DFT results

## rhombohedral Zn7Se5Te2 [#160]
DFT (r2SCAN) results
ΔE_f: -0.74 eV per atom

## tetragonal Ca3PBrCl2 [#123]
hybrid DFT (HSE06) results
ΔE_f: -2.08 eV per atom

## tetragonal PtW8 [#139]
rMS-RPBEl results
ΔE_f: 0.10 eV per atom

## rhombohedral YInK2I6 [#146]
rSCAN results
remark: doubtful: it includes the strain energy of another functional's geometry
ΔE_f: -1.55 eV per atom